Computed values

the aqueous reaction Br2 + SiH(OSiH3)3 → HBr + SiBr(OSiH3)3, undissociated molecules at 1 mol/L in pure water, no explicit solvent by r2SCAN-D4/SMD//B3LYP-D4 (remark: checked against only a few measurements) => Gibbs energy of reaction at 25 °C -198.6 kJ/mol
NO/Ir(100), 1.19 nm² cell by RPBE//rev-vdW-DF2 (remark: a forced packing, past saturation) => mean adsorption energy per adsorbate (negative if bound) (14.3 per nm²) -1.22 eV, mean adsorption energy per adsorbate (negative if bound) (15.1 per nm²) -0.93 eV
free-standing ZrO2 slab (parent phase: polar orthorhombic Pca21, orientation: (100), cation layers: 6), polar axis c, 1×2 cell, bare, doped with 2 Ga for Zr and 1 O vacancy per 51 Å² cell, dopants in the outermost cation layer by r2SCAN+rVV10 (remark: not checked against measurements; the doped film is only metastable) => mean change on doping in the bond vectors of cation layer 1 (counted from the face near the dopants) 0.63 Å, mean change on doping in the bond vectors of cation layer 2 (counted from the face near the dopants) 0.14 Å, mean change on doping in the bond vectors of cation layer 3 (counted from the face near the dopants) 0.05 Å, mean change on doping in the bond vectors of cation layer 4 (counted from the face near the dopants) 0.01 Å, mean change on doping in the bond vectors of cation layer 5 (counted from the face near the dopants) 0.01 Å, mean change on doping in the bond vectors of cation layer 6 (counted from the face near the dopants) 0.00 Å
bare Pt(111) surface, surface Pt atom (bonded to 9 Pt, and to 2 Si of the adsorbate; 0.2 Å above the adsorbate-free surface's top heavy atom) beside reacted Si2H6 (split into 2 × SiH (on Pt) and 4 × H (on Pt)), coverage 0.94 per nm² by PBEsol ΔSCF on r2SCAN+rVV10 geometries (remark: its lab check passed, but had no case like this; other products may be lower) => core-level Pt 4f7/2 binding energy (from the Fermi level, calibrated to one measured line) 71.91 eV, core-level Pt 4f7/2 binding-energy shift (relative to the substrate's own line) 0.85 eV
monoclinic ZrO2, Au at the Zr position (Au(Zr)), net spin 0 μB at charge -1 and 1 μB at charge -2 by DD-r2SCAN => mass-weighted displacement ΔQ between the charge states (-1/-2) 2.31 amu^½ Å, largest displacement of an atom between the charge states (-1/-2) 0.17 Å
amorphous ternary oxide containing gallium and zinc in a mole ratio of 1 to 5, Ga atom (bonded to 4 O; 3.44 Å from the defect) at interstitial H (charge -1; as H on metal; nearest metals Zn at 1.6 Å, Zn at 1.7 Å, Zn at 2.8 Å, Zn at 3.1 Å and Zn at 3.2 Å) by r2SCAN meta-GGA (remark: not checked against measurements; a learned potential made the glass; usually not the lowest form at this charge; includes a lasting rearrangement of the glass; without the cell's charged background, about 0.2 eV higher per unit of positive charge; with the core hole its sign may differ) => initial-state Ga 1s binding-energy shift (relative to its element's mean in the defect-free film) 0.10 eV, initial-state Ga 1s binding-energy shift (relative to the same atom without the defect) 0.09 eV
O on N's site with added H near the interface of Si3N4 on the polar faces of GaN, 1.4 Å into the GaN from interface 1, the Ga face, (0001), of GaN against Si3N4 by HISS (remark: one site in one model; shallow levels aren't counted; its depth differs with its charge) => stable charge with the Fermi level at the VBM of GaN 2 e, stable charge with the Fermi level at the CBM of GaN 0.00 e
amorphous ternary oxide containing indium and gallium in a mole ratio of 1 to 5, Ga atom (neighbours O at 1.80, 1.83 and 1.85 Å; H at 1.71 Å; nearest metal Ga at 3.04 Å; 1.71 Å from the defect) at an O vacancy holding two H (charge +2; as one H on metal and a hydroxyl; the missing O was bonded to 3 Ga; nearest metals Ga at 1.9 Å, Ga at 1.9 Å, Ga at 3.1 Å, Ga at 3.8 Å and Ga at 3.9 Å) by HSE06 on r2SCAN geometries (remark: such values missed their lab check; a learned potential made the glass) => quadrupole coupling C_Q of ⁷¹Ga 21.1 MHz, field-gradient asymmetry η 0.57
Cl–Si(111) (one Si–Cl bond per top-layer atom), surface Si atom (bonded to 3 Si, and to F of the adsorbate; 1.3 Å below the adsorbate-free surface's top heavy atom) beside reacted XeF2 (split into Xe (with no bond to the surface) and 2 × F (on Si)), coverage 0.87 per nm² by r2SCAN+rVV10 (remark: other products may be lower) => bond length Si-Si 2.37 Å, bond length Si-F (to the adsorbate) 1.61 Å
amorphous In-Ga-Zn oxide (In:Ga:Zn = 2:3:1), In atom (bonded to 6 O; 2.78 Å from the defect) at interstitial H (charge -1; as a hydroxyl; nearest metals Zn at 2.2 Å, In at 2.4 Å, In at 2.6 Å, In at 2.8 Å and Ga at 3.3 Å) by HSE06 on r2SCAN geometries (remark: such values missed their lab check, which had only other elements; a learned potential made the glass; metals trap two of the electrons, and in HSE06 such forms are almost never as stable as charge +1) => quadrupole coupling C_Q of ¹¹⁵In -401 MHz
baddeleyite-type HfO2, W–Sr defect pair (W(Hf)–Sr(Hf)), charge -2, spin 1, about C1 symmetry, nucleus: Hf with 7 O at 2.04 to 2.24 Å, 3.39 Å from the atom with the most spin by DD-PBE0 on HSE06 geometries (remark: hardly checked against measurements for such a metal; the isotropic part lacks core polarization) => isotropic ¹⁷⁷Hf hyperfine coupling a 8.62 MHz, axial ¹⁷⁷Hf hyperfine coupling b (A∥ = a + 2b) 0.26 MHz
the reactant complex of the gas-phase ligand exchange TaH2(CH3O)3 + AlH3 → TaH3(CH3O)2 + AlH2(CH3O), singlet by ωB97M-V//ωB97X-D3(BJ) (remark: not checked against measurements) => enthalpy at 298 K relative to the separated reactants -144.2 kJ/mol
the reactant complex of the gas-phase ligand exchange Sc(N(CH3)2)3 + Si2H6 → ScH(N(CH3)2)2 + CH3N(CH3)SiH2SiH3, singlet by ωB97X-D3(BJ) => entropy at 298 K and 1 bar relative to the separated reactants -159.6 J/(mol K), Sc-Si distance (additional bond between the two reactants) 3.05 Å, Sc-Si Mayer bond order (additional bond between the two reactants) 0.20, total Hirshfeld charge on the first reactant's atoms -0.12 e
amorphous Ga-Zn oxide (Ga:Zn = 2:1), O atom (bonded to 3 Ga; 3.05 Å from the defect) at interstitial H (charge -1; as a hydroxyl; nearest metals Ga at 2.4 Å, Ga at 2.5 Å, Ga at 2.6 Å, Ga at 2.8 Å and Zn at 3.0 Å) by LAK on r2SCAN geometries (remark: such values missed their lab check; a learned potential made the glass; metals trap two of the electrons; includes a lasting rearrangement of the glass) => quadrupole coupling C_Q of ¹⁷O 5.64 MHz
amorphous In2O3, O atom (bonded to 3 In; 3.33 Å from the defect) at interstitial H (charge -1; as a hydroxyl; nearest metals In at 2.6 Å, In at 2.7 Å, In at 2.8 Å, In at 3.5 Å and In at 3.6 Å) by HSE06 on r2SCAN geometries (remark: such values missed their lab check; a learned potential made the glass; the structure isn't a minimum in HSE06; it may ionize in a larger cell; metals trap two of the electrons, and in HSE06 such forms are almost never as stable as charge +1; includes a lasting rearrangement of the glass) => quadrupole coupling C_Q of ¹⁷O 5.21 MHz
three-coordinated Si bonded to one Ge, one O and one Si near the interface of HfO2/SiO2 on Si0.5Ge0.5(001) biaxially strained to Si, 0.4 Å into the Si0.5Ge0.5 from interface 4, the lower (001) face of Si0.5Ge0.5 against SiO2, total charge 0, reaction: among the atoms of Si• + HF, a step that breaks Hf-F and forms Si-F by RPBE (remark: one path at one site in one model; the reactants have a lower arrangement; not checked against measurements) => energy of the initial state relative to the neutral dangling bond alone and HF in the gas -1.41 eV
O diffusion along the coincidence interface of Ir(111) with bcc Ta(110), matched at 6:5 surface cells, rotated by 19.5°, Ta strained by 0.8% and -1.3% by DFT (PBEsol) (remark: the same calculation in r2SCAN missed its lab check; an idealized interface; the defect probably lies lower away from the interface) => energy of the interstitial O above the most stable state of O there 0.00 eV
amorphous ternary oxide containing indium and gallium in a mole ratio of 2 to 1, O atom (bonded to 3 In and 1 Ga; 3.13 Å from the defect) at an O vacancy holding one H (charge +1; as H on metal; the missing O was bonded to 1 In and 2 Ga; nearest metals Ga at 1.9 Å, Ga at 2.5 Å, In at 2.6 Å, In at 2.9 Å and Ga at 3.6 Å) by r2SCAN meta-GGA (remark: such values missed their lab check; a learned potential made the glass) => quadrupole coupling C_Q of ¹⁷O -1.75 MHz, field-gradient asymmetry η 0.78
o-Hf0.5Zr0.5O2(100) on a-SiO2, O atom (bonded to 2 Hf at 2.07 to 2.32 Å and 2 Zr at 2.10 to 2.28 Å; 2.5 Å from the defect's centre; 5.4 Å into the orthorhombic Hf0.5Zr0.5O2 from the interface) at an O vacancy (charge 0; 4.5 Å into the orthorhombic Hf0.5Zr0.5O2 from the interface) in a stack by HSE06 hybrid DFT (remark: one small model of the interface; the alloy is an ordered stand-in) => intrinsic-atomic-orbital (IAO) charge of O (ground state) -0.77 e
near-interface indium vacancy in the Al2O3/As-terminated In0.5Ga0.5As(001) stack, 5.4 Å into the In0.5Ga0.5As from interface 2, the lower As-terminated (001) face of In0.5Ga0.5As against Al2O3, at a site bonded to 4 As by HISS (remark: one site in one model; one charge is only metastable; the same calculation in HSE06 missed its lab check) => transition level above valence band of In0.5Ga0.5As (-1/-2) 1.27 eV, transition level above valence band of In0.5Ga0.5As (-1/-3) 1.12 eV, transition level above valence band of In0.5Ga0.5As (-2/-3) 0.98 eV
rhombohedral LaAlO3 in R-3c, In on Al's site by r2SCAN meta-GGA => unpaired electrons (charge +1) 1, unpaired electrons (charge 0) 0.0
a single Ni adatom at an A step (with a square microfacet) of Pd(111) by DFT (PBEsol) (remark: the same calculation in r2SCAN+rVV10 missed its lab check on metal adatoms) => adsorption energy at the step's foot, from the free atom (negative if bound) -4.888 eV
an O vacancy holding one H in amorphous Sn-Zn oxide (Sn:Zn = 1:2), charge 0, with H bonded to Zn at 1.95 Å, Sn at 2.00 Å, and 2.45 Å from the nearest O by r2SCAN meta-GGA (remark: a learned potential made the glass) => Bader charge of H -0.49 e
gas-phase dissociative ionization e⁻ + MoF5(SMe) → MoF5 + SMe⁺ (rearranged) + 2 e⁻ by B2GP-PLYP-D3(BJ)//ωB97X-D3(BJ) (remark: not checked against measurements) => thermochemical threshold energy at 0 K 9.53 eV
2×1-reconstructed Ge(001), otherwise H-terminated, reaction SiH3CH3(g) → SiH3* + CH3* (dissociative adsorption; SiH3 goes to the Sn atom and CH3 to the Ge atom) at neighbouring atoms of two dimers in one row (bare Ge and bare Sn), 2.56 nm² cell by transition-state theory on rev-vdW-DF2//r2SCAN+rVV10 (remark: r2SCAN+rVV10 missed its lab check on barriers) => log10 of the rate of crossing the barrier in s⁻¹ (from the gas at 1 Torr, per free site, 300 °C) -8.0, log10 of the rate of crossing the barrier in s⁻¹ (from the gas at 1 Torr, per free site, 400 °C) -6.7, log10 of the rate of crossing the barrier in s⁻¹ (from the gas at 1 Torr, per free site, 500 °C) -5.6, log10 of the rate constant of crossing the barrier in s⁻¹ (from the adsorbed state, 300 °C) -0.8, log10 of the rate constant of crossing the barrier in s⁻¹ (from the adsorbed state, 400 °C) 1.1, log10 of the rate constant of crossing the barrier in s⁻¹ (from the adsorbed state, 500 °C) 2.5
zinc-blende CdTe in F-43m, S on Te's site, in the growth that favours it most, with chemical potentials relative to the elements of -1.57 eV for S and -1.03 eV for Te by r2SCAN+rVV10 with HSE06 band edges (remark: the defect may not keep this charge in a larger cell; not checked against measurements) => formation energy with Fermi level at valence band top (charge -1) 2.66 eV
V substituting for W in amorphous W50Si20N30, mean over sites by r2SCAN meta-GGA (remark: not checked against measurements; a learned potential made the glass; sites were chosen for an easy hop of the host's atom) => binding energy to a neighbouring W vacancy (positive if they attract) 0.10 eV, activation energy of the vacancy hop relative to W's own (barrier difference less binding) -0.36 eV
added sulfur atom in amorphous MoN, in one cell, at the highest saddle of the easiest endless path, with nearby atoms N 1.64, Mo 2.30, Mo 2.42, Mo 2.44, Mo 2.71, Mo 2.72 Å away by r2SCAN meta-GGA (remark: a learned potential made the glass; no mode is imaginary here, as the unstable one also moves the host) => vibrational frequency of S in the fixed host (lowest of three modes) 202 cm⁻¹, vibrational frequency of S in the fixed host (middle of three modes) 420 cm⁻¹, vibrational frequency of S in the fixed host (highest of three modes) 513 cm⁻¹
reaction Ru(cymene)(tmm)* + O* → Ru(cyclo[C(C(CH3)2)CHCHC(CH3)CHCH])(tmm)* + OH* on Ru(0001) precovered with 5.0 O per nm², 1.59 nm² cell, cymene: p-cymene, tmm: trimethylenemethane by RPBE//rev-vdW-DF2 (remark: the clean surface's cell may differ in width; the clean surface's value is doubtful) => energy of the transition state less that on the clean surface, both relative to the gas -0.52 eV
MgO, Sc–F defect pair (Sc(Mg)–F(O)), charge 0, spin 1, about Cs symmetry, nucleus: F with 3 Mg at 1.95 to 1.98 Å and 1 Sc at 2.34 Å, part of the defect, 2.34 Å from the atom with the most spin by HSE06 hybrid DFT (remark: the ground state is unsure) => net spin on the atom (in its Voronoi cell) 0.165 electrons, net s spin on the atom (in its PAW sphere) 0.013 electrons, net p spin on the atom (in its PAW sphere) 0.039 electrons
(100)-oriented Si0.5Ge0.5 with a 2×1 surface whose dimer atoms each carry one F, etch step (*GeF)(*Si)2SiF + F2(g) → (*GeF)(*Si)SiF2 + *SiF (F2 breaking the Si-Si back bond), at the Si that starts bonded to F at 1.59, Si at 2.35, Si at 2.35 and Ge at 2.47 Å, whose 2.35 Å bond breaks, 1.22 nm² cell by r2SCAN+rVV10 (remark: one random arrangement of the alloy) => length of the new Si-F bond in the product (shorter of two) 1.58 Å, length of the new Si-F bond in the product (longer of two) 1.63 Å
ordered Mg0.5Zn0.5Se in P-4m2, Si at the Se position (Si(Se)), an ordered alloy by DD-RSH-CAM (remark: this charge state isn't settled) => distance from the Si atom to its nearest neighbour, Zn (charge -1) 2.36 Å, displacement of the Si atom from the lattice site (charge -1) 0.13 Å, distance from the Si atom to its nearest neighbour, Zn (charge -2) 2.32 Å, displacement of the Si atom from the lattice site (charge -2) 0.09 Å